Calculated properties

Formula  Symmetry  Case  Functional  Remark  Result
Σ19 (331)[1-10] symmetric tilt grain boundary in CsCl-type NiAl  -  -  LAK + Landauer transport  the same calculation in r2SCAN missed its lab check on pure metals' clean boundaries; a lower structure may exist  RA 0.938 fΩ m²; mean electron reflection probability 49.5 %; area-normalised Landauer conductance, G/A 0.5283 ×10¹⁵ S/m²
missing O atom near the interface of a GeO2 film on Ge(001)  -  5.1 Å into the amorphous GeO2 from interface 2, total charge 0, reaction: Ge-Ge + H2 → Ge-H + H-Ge  RPBE  one path at one site in one model; may include a change elsewhere in the stack; not checked against measurements  EIS − E(site⁰) − E(H2, gas) 0.27 eV; energy at the top of the minimum-energy path relative to the unreacted neutral site and isolated H2 1.75 eV; final-state energy relative to the isolated neutral site and gas-phase H2 -0.35 eV
Al2La  Fd-3m  La on Al's site paired with one Al vacancy  RPBE  the same calculation in r2SCAN missed its lab check on diffusion in compounds  migration barrier Em 1.46 eV; Ea of diffusion including the defect formation energy, stoichiometric compound at 300 °C 3.85 eV
clean surface of InGaZnO4 in the amorphous phase  -  surface In atom (bonded to 4 O, and to O of the adsorbate; 1.2 Å below the adsorbate-free surface's top heavy atom) beside intact adsorbed RuO4, surface coverage 0.86 nm⁻²  r2SCAN ΔSCF on r2SCAN+rVV10 geometries  its lab check passed, but had no case like this; one small patch, and a learned potential made the glass  In 3d5/2 CLS relative to the substrate component 0.20 eV; initial-state contribution to the substrate-referenced indium 3d5/2 binding-energy shift 0.14 eV; final-state (screening) contribution to the In 3d5/2 binding energy shift from the substrate line 0.06 eV
low quartz (silicon(IV) oxide)  -  Si(i), charge +3, spin 1/2, about C1 symmetry, nucleus: O with 3 Si at 1.72 to 1.78 Å, 1.78 Å from the atom with the most spin  DD-PBE0 on HSE06 geometries  this charge is never the stable one  isotropic part of the ¹⁷O hyperfine tensor -59.6 MHz; ¹⁷O axial hyperfine parameter b with A∥ = a + 2b -8.46 MHz; quadrupolar coupling constant χ of oxygen-17 6.10 MHz; spin density integrated over the atom's Voronoi cell 0.054 electrons
gas-phase reaction Ge(CH2Ph)Cl3 → GeCl3 + CH2Ph  -  -  a collision-limit estimate on CCSD(T)//PBE0-D3(BJ)  not checked against measurements  log₁₀ of the upper-bound high-pressure-limit rate coefficient in s⁻¹ at 200 °C -12.1; log₁₀ of the upper-bound high-pressure-limit rate coefficient in s⁻¹ at 300 °C -6.5; log₁₀ of the upper-bound high-pressure-limit rate coefficient in s⁻¹ at 400 °C -2.5
GaN (wurtzite), Mg content 8.33% and Ti content 8.33% of cation sites  -  (0001) thin film under 0% biaxial strain, one quasirandom Ga40Mg4Ti4N48 supercell, monodomain state  PBEsol  not checked against measurements  elastic constant C11 313 GPa; elastic constant C12 129 GPa; elastic constant C13 100 GPa; elastic constant C33 321 GPa; elastic constant C44 82 GPa
regular Si-Si bonding site near the interface of Si(001) with Si4O5N2  -  0.1 Å into the amorphous Si4O5N2 from interface 2, total charge 0, reaction: Si-Si + H2 → Si-H + H-Si  HISS  one path at one site in one model; not checked against measurements  EIS − E(site⁰) − E(H2, gas) 0.25 eV; final-state energy relative to the isolated neutral site and gas-phase H2 1.34 eV
gas-phase reaction SiMe3(OEt) → SiMe3 + OEt  -  -  ωB97M(2)//PBE0-D3(BJ)  not checked against measurements  enthalpy of bond dissociation at 298 K 495.2 kJ/mol
elemental silicon  -  Pd(Si), charge -1, spin 1/2, about C1 symmetry, nucleus: Si with 4 Si at 2.34 to 2.36 Å, 3.88 Å from the atom with the most spin  DD-PBE0 on HSE06 geometries  not the lowest state that a search found; the ground state is unsure  spin density integrated over the atom's Voronoi cell 0.041 electrons
N2H4 adsorbed on Ru(0001)  -  -  RPBE//rev-vdW-DF2  the same calculation in rev-vdW-DF2 missed its lab check  adsorbate binding energy (negative = attractive) -0.78 eV; E_f (vs. NH3(g), H2(g)) 1.23 eV
gaseous methoxytrimethylsilane (SiMe3(OMe))  -  Si atom (bonded to O and 3 C), free molecule  RPBE ΔSCF on r2SCAN+rVV10 geometries  -  Si 2p3/2 XPS binding energy on the vacuum scale with single-line experimental calibration 106.23 eV; Si 2p3/2 XPS peak shift in binding energy, referenced to Si with 4 bonded H neighbours in SiH4 vapour -0.87 eV
H2 adsorbed on Rh(111) precovered with 6.0 I per nm²  -  1.01 nm² cell  rev-vdW-DF2  -  total net Bader charge summed over the adsorbate atoms 0.03 e; adsorption-induced work function shift Δφ -0.13 eV; upper end of the adsorbate's harmonic vibrational spectrum 2488 cm-1
AlN (wurtzite), In content 16.7% and Y content 16.7% of cation sites  -  unstressed single-domain crystal, disorder represented by a single Al32In8Y8N48 quasirandom cell  HSE06  not checked against measurements  piezoelectric stress coefficient e33 1.66 C m⁻²; piezoelectric stress coefficient e31 -0.65 C m⁻²; piezoelectric stress coefficient e15 -0.40 C m⁻²; effective piezoelectric stress coefficient e31,f of a clamped film -1.34 C m⁻²
Zn(acac) adsorbed on Co(0001)  -  acac: acetylacetonate  rev-vdW-DF2  some starts fell apart, so it may be short-lived  total net Bader charge summed over the adsorbate atoms -0.02 e; ΔΦ upon adsorption (1 adsorbate per 0.85 nm²) -1.35 eV; upper end of the adsorbate's harmonic vibrational spectrum 3110 cm-1
ordered Hf0.5Zr0.5O2  Pc  Fe(Hf), polar orthorhombic phase, Hf and Zr in alternate (001) planes, charge +2, spin 2, about C1 symmetry, nucleus: O with 1 Fe at 1.79 Å, 1 Zr at 2.53 Å and 1 Hf at 2.78 Å, 1.79 Å from the atom with the most spin  PBEsol on HSE06 geometries  a lower, rearranged state exists; the ground state is unsure; the sign means little, as η is near 1  quadrupolar coupling constant χ of oxygen-17 4.98 MHz
substitutional F on the O site in amorphous In-Ga-O (In:Ga = 3:1)  -  fourfold O site in the pristine host, with Ga at 1.95 Å and In at 2.14, 2.26 and 2.45 Å  HSE06 (relaxed in HSE06)  a learned potential made the glass; not checked against measurements; one site in one model; includes a lasting rearrangement of the glass  E_CBM - E(+1/-1) -1.62 eV
aluminium nitride  -  B(Al)–O(N) complex, energetically preferred configuration in each charge state  r2SCAN  not checked against measurements  E(+1/0) - E_VBM 4.09 eV; pressure coefficient of the (+1/0) transition level relative to the valence band maximum 9 meV/GPa; pressure coefficient of the depth of the (+1/0) charge transition level below the conduction band edge 33 meV/GPa
(110)-oriented In0.5Ga0.5As with a clean surface  -  etch step *AsH2 + *AsH → *As + AsH3(g) (AsH3 forming from AsH2 and a neighbouring AsH; once the site has reacted with 3 HF), cell area 1.46 nm²  r2SCAN+rVV10  the alloy is an ordered stand-in; the saddle covers only a later part of the step  r(As-H) at the TS, bond formed 1.79 angstrom; interatomic As-H distance in the activated complex (bond cleaved by the reaction) 1.83 angstrom; interatomic As-In distance in the activated complex (bond cleaved by the reaction) 2.65 angstrom; interatomic As-Ga distance in the activated complex (bond cleaved by the reaction) 4.40 angstrom; minimum possible magnitude of the TS imaginary frequency 589 cm-1
ruthenium monoaluminide  Pm-3m  Co(Ru)  RPBE  it's magnetic in only some functionals  μ_Co of the defect atom (local, > 0 if aligned with the cell moment) 0.00 μB
product complex for the gas-phase ligand-exchange reaction GaF3 + AlI3 → GaF2I + AlFI2  -  spin-zero state  PBE0-D3(BJ)//ωB97X-D3(BJ)  not checked against measurements  298 K enthalpy referenced to the isolated reactants -261.0 kJ/mol
tetragonal (P42/nmc) HfO2 with Be on 3.12% of the cation sites and compensating vacancies on 1.56% of the O sites  -  stress-free, one quasi-random Hf31BeO63 cell  r2SCAN+rVV10  the tetragonal cell is distorted, and is tetragonal only on average; the cell is held, and may deform if free  average Born effective charge of Be 2.03 e; average Born effective charge of Hf 5.20 e; average Born effective charge of O -2.59 e
the gas-phase reaction Zn(tBu)Cl → ZnHCl + Me2C=CH2  -  -  transition-state theory on CCSD(T)//PBE0-D3(BJ)  not checked against measurements  log10 of the first-order rate coefficient at the high-pressure limit, in s⁻¹, at 200 °C -10.8; log10 of the first-order rate coefficient at the high-pressure limit, in s⁻¹, at 300 °C -6.4; log10 of the first-order rate coefficient at the high-pressure limit, in s⁻¹, at 400 °C -3.4
HfF4(100)  -  reaction Hf* + 4 F* + 4 HI(g) → Hf vacancy + HfI4(g) + 4 HF(g) at a top Hf atom (originally bonded to 6 F), cell area 1.52 nm²  rev-vdW-DF2//r2SCAN+rVV10  r2SCAN+rVV10 missed its lab check on which materials etch  overall ΔE per removed atom 4.12 eV
gas-phase dissociative electron attachment e⁻ + AsH2(tBu) → AsH2⁻ + tBu  -  -  ωB97M-V//ωB97X-D3(BJ)  not checked against measurements  0 K thermochemical threshold energy 1.19 eV
Mo(110)-(2×1)-O (θ = 1/2, 3-fold hollow sites)  -  C atom (bonded to O and Ru, and to 2 Mo of the surface) of intact adsorbed tricarbonyl(1,3-cyclohexadiene)ruthenium, surface coverage 0.89 nm⁻²  RPBE ΔSCF on r2SCAN+rVV10 geometries  not checked against measurements; at best metastable, as a reacted form is lower  core-level C 1s binding-energy shift (relative to C bonded to O and Ru in gaseous Ru(chd)(CO)3, after adding the adsorbate-free surface's work function) -2.50 eV
monoclinic HfO2  P21/c  interstitial Li, in the lowest form on its migration path  r2SCAN  not checked against measurements  V_rel (q = +1, EF = VBM) 2.4 Å³; relaxation volume at charge +1, Fermi level at the bottom of the conduction band 3.3 Å³
amorphous In-Ga-Zn oxide (In:Ga:Zn = 2:2:1)  -  Ga atom (bonded to 4 O; 3.17 Å from the defect) at interstitial H (charge -1; as H on metal; nearest metals Ga at 1.7 Å, Zn at 1.8 Å, Zn at 2.7 Å, Ga at 3.0 Å and Ga at 3.1 Å)  r2SCAN  not checked against measurements; a learned potential made the glass; usually not the lowest form at this charge; without the cell's charged background, about 0.2 eV higher per unit of positive charge; with the core hole its sign may differ  Ga 1s BE shift (initial state only) vs. mean Ga BE of the defect-free film 0.46 eV; Ga 1s binding energy shift in the initial-state approximation, relative to the same atom without the defect -0.38 eV
B20 CoSi(001) / 4 atomic planes of rock-salt TiN(001) / B20 CoSi(001) junction  -  layers named in order from the bottom, domain matching 1:2:1 in surface cells, strain within 2.4%, close-packed rows offset in azimuth by 23° then 23° relative to the preceding layer  r2SCAN  an idealized interface  area-normalized net Bader charge of the bottom CoSi slab 1.0 e/nm²; Bader charge per area on the TiN (positive = electron deficit) -1.9 e/nm²; Bader net charge per unit area, upper CoSi 1.0 e/nm²
missing O atom near the interface of an Al2O3 film on Ge(001)  -  depth 3.5 Å in a-Al2O3 from interface 1, top Ge(001) face/Al2O3, site bound to 3 Al  TASK  one site in one model; includes a wider rearrangement of the stack; not converged with the cell's size; a lower structure may be missing; the same calculation in HSE06 missed its lab check  effective correlation energy U_eff at charge state +1 -1.65 eV
gallium monophosphide  F-43m  P vacancy at the coherent twin boundary on (111), rotation twin, q = +1, ΔE = E(defect at twin) − E(defect in bulk on the polar fault's lower-energy side)  PBEsol on rescaled r2SCAN geometries (VASP)  not checked against measurements; uncertain by about 0.005 eV from the potential step across the fault  site energy at 1.2 Å from the fault center toward the cation face (hexagonal stacking) -0.018 eV; segregation energy E_seg (negative if favorable) in locally cubic stacking, 2.0 Å from the fault center on the anion-face side -0.047 eV
an O vacancy in amorphous In-Ga-Zn oxide (In:Ga:Zn = 5:1:3)  -  -  DD-PBE0  a learned potential made the glass; may be too deep; leaves out levels buried in the valence band; some of its traps are shallow in r2SCAN, and may ionise in a larger cell  standard deviation over sites of the occupied Kohn-Sham defect level, charge 0 0.38 eV